compound, case, functional, remark, result
Si4O5N2 with an amorphous structure, "one HCl molecule, static structure, most stable location in one simulation box, center-to-nearest-atom distance in undisturbed glass: 3.14 Å, shortest contact: H···O 1.89 Å", r2SCAN+rVV10, "a learned potential made the glass; for the intact gas, which may also react with the glass", "ω_harm of the guest (highest mode, fixed host) 2690 1/cm; harmonic wavenumber ν̃ of the 2nd highest guest mode in a rigid glass matrix 470 1/cm; 3rd highest harmonic frequency of the guest (host atoms fixed) 380 1/cm; ω_harm of the guest (4th highest mode, fixed host) 110 1/cm; ω_harm of the guest (5th highest mode, fixed host) 90 1/cm; ω_harm of the guest (6th highest mode, fixed host) 70 1/cm"
fluorosilicate glass (SiOF) with 7% F (modelled as Si36F8O68), "one Cl2 molecule, at one cell's bottleneck, in a ring of 12 Si and 12 O atoms, centred 2.47 Å from the nearest atom of the undisturbed glass, closest contact Cl to F 2.77 Å, at the transition state", r2SCAN+rVV10, the glass is a bond-switching model, "ω_harm of the guest (highest mode, fixed host) 570 1/cm; harmonic wavenumber ν̃ of the 2nd highest guest mode in a rigid glass matrix 190 1/cm; 3rd highest harmonic frequency of the guest (host atoms fixed) 140 1/cm; ω_harm of the guest (4th highest mode, fixed host) 110 1/cm; ω_harm of the guest (5th highest mode, fixed host) 90 1/cm"
"amorphous Si40C44H60 (SiC:H, [H] = 42 at.%)", "one N2 molecule, static structure, most stable location in one simulation box, center-to-nearest-atom distance in undisturbed glass: 2.27 Å, shortest contact: N···H 2.29 Å", r2SCAN+rVV10, the glass is a bond-switching model, "ω_harm of the guest (highest mode, fixed host) 2470 1/cm; harmonic wavenumber ν̃ of the 2nd highest guest mode in a rigid glass matrix 200 1/cm; 3rd highest harmonic frequency of the guest (host atoms fixed) 180 1/cm; ω_harm of the guest (4th highest mode, fixed host) 140 1/cm; ω_harm of the guest (5th highest mode, fixed host) 100 1/cm; ω_harm of the guest (6th highest mode, fixed host) 100 1/cm"
AlN with an amorphous structure, "one Kr atom, saddle point at one simulation cell's bottleneck, ring of 5 Al + 5 N, centred 1.48 Å from the closest atom of the pristine glass, closest contact Kr···Al 2.50 Å", r2SCAN+rVV10, a learned potential made the glass; bonds of the glass change; a lower path may be missing, "ω_harm of the guest (highest mode, fixed host) 240 1/cm; harmonic wavenumber ν̃ of the 2nd highest guest mode in a rigid glass matrix 180 1/cm"
porous organosilica glass (SiCOH) with Me/Si = 2/3 (simulation cell: Si27C18O45H54), "one Ne atom, static structure, most stable location in one simulation box, center-to-nearest-atom distance in undisturbed glass: 3 Å, shortest contact: Ne···H 2.99 Å", r2SCAN+rVV10, the glass is a bond-switching model, "ω_harm of the guest (highest mode, fixed host) 50 1/cm; harmonic wavenumber ν̃ of the 2nd highest guest mode in a rigid glass matrix 50 1/cm"
amorphous organosilicate dielectric (SiCOH) with a CH2 bridge fraction of 0.25 (model composition Si32C16O48H32), "one CO2 molecule, static structure, most stable location in one simulation box, center-to-nearest-atom distance in undisturbed glass: 2.7 Å, shortest contact: O···H 2.53 Å", r2SCAN+rVV10, the glass is a bond-switching model, "ω_harm of the guest (highest mode, fixed host) 2410 1/cm; harmonic wavenumber ν̃ of the 2nd highest guest mode in a rigid glass matrix 1350 1/cm; 3rd highest harmonic frequency of the guest (host atoms fixed) 650 1/cm; ω_harm of the guest (4th highest mode, fixed host) 630 1/cm; ω_harm of the guest (5th highest mode, fixed host) 100 1/cm; ω_harm of the guest (6th highest mode, fixed host) 90 1/cm"
densified SiO2 glass, "one Kr atom, static structure, most stable location in one simulation box, center-to-nearest-atom distance in undisturbed glass: 2.73 Å, shortest contact: Kr···O 2.93 Å", r2SCAN+rVV10, the glass is a bond-switching model, "ω_harm of the guest (highest mode, fixed host) 110 1/cm; harmonic wavenumber ν̃ of the 2nd highest guest mode in a rigid glass matrix 100 1/cm; 3rd highest harmonic frequency of the guest (host atoms fixed) 80 1/cm"
Si32P4O74 model of phosphosilicate glass with one phosphorus atom per eight silicon atoms, "one triplet O2 molecule, static, min.-energy site, 1 cell, d(center–nearest atom) = 3.21 Å in pristine glass, min. contact d(O···O) = 3.22 Å", r2SCAN+rVV10, the glass is a bond-switching model; the search can miss sites where the gas takes an electron or reacts, "ω_harm of the guest (highest mode, fixed host) 1630 1/cm; harmonic wavenumber ν̃ of the 2nd highest guest mode in a rigid glass matrix 90 1/cm; 3rd highest harmonic frequency of the guest (host atoms fixed) 70 1/cm; ω_harm of the guest (4th highest mode, fixed host) 60 1/cm; ω_harm of the guest (5th highest mode, fixed host) 50 1/cm; ω_harm of the guest (6th highest mode, fixed host) 40 1/cm"
amorphous SiOCN with 11% H (modelled as Si40O40N18C10H14), "one Cl2 molecule, at one cell's bottleneck, in a ring of 8 Si, 1 C, 2 N and 5 O atoms, centred 2.14 Å from the nearest atom of the undisturbed glass, closest contact Cl to H 2.41 Å, at the transition state", r2SCAN+rVV10, "the glass is a bond-switching model; for the intact gas, which may also react with the glass", "ω_harm of the guest (highest mode, fixed host) 540 1/cm; harmonic wavenumber ν̃ of the 2nd highest guest mode in a rigid glass matrix 200 1/cm; 3rd highest harmonic frequency of the guest (host atoms fixed) 170 1/cm; ω_harm of the guest (4th highest mode, fixed host) 160 1/cm; ω_harm of the guest (5th highest mode, fixed host) 140 1/cm"
BPSG with an atomic ratio B:P:Si = 3:2:14 (modeled as Si28B6P4O75), "one CH4 molecule, at the limiting constriction of one cell, ringed by 5 Si, 1 B, 1 P and 7 O atoms, centre 1.93 Å from the nearest atom of the unperturbed matrix, nearest contact H–O at 2.10 Å, in the transition state", r2SCAN+rVV10, the glass is a bond-switching model, "ω_harm of the guest (7th highest mode, fixed host) 1370 1/cm; ω_harm of the guest (8th highest mode, fixed host) 1350 1/cm; ω_harm of the guest (9th highest mode, fixed host) 1330 1/cm; ω_harm of the guest (10th highest mode, fixed host) 520 1/cm; ω_harm of the guest (11th highest mode, fixed host) 420 1/cm; ω_harm of the guest (12th highest mode, fixed host) 360 1/cm"
Sc2O3 with an amorphous structure, "one H2O molecule, static structure, most stable location in one simulation box, center-to-nearest-atom distance in undisturbed glass: 1.94 Å, shortest contact: H···O 1.26 Å", r2SCAN+rVV10, "a learned potential made the glass; bonds of the glass change; for the intact gas, which may also react with the glass", "ω_harm of the guest (7th highest mode, fixed host) 530 1/cm; ω_harm of the guest (8th highest mode, fixed host) 490 1/cm; ω_harm of the guest (9th highest mode, fixed host) 300 1/cm"
organosilicate glass (SiCOH) with one methyl group to three Si (modelled as Si30C10O55H30), "one CO molecule, at one cell's lowest site, centred 3.27 Å from the nearest atom of the undisturbed glass, closest contact O to H 2.89 Å, at rest", r2SCAN+rVV10, the glass is a bond-switching model; a lower site may be missing, "ω_harm of the guest (highest mode, fixed host) 2190 1/cm; harmonic wavenumber ν̃ of the 2nd highest guest mode in a rigid glass matrix 90 1/cm; 3rd highest harmonic frequency of the guest (host atoms fixed) 80 1/cm; ω_harm of the guest (4th highest mode, fixed host) 50 1/cm; ω_harm of the guest (5th highest mode, fixed host) 40 1/cm"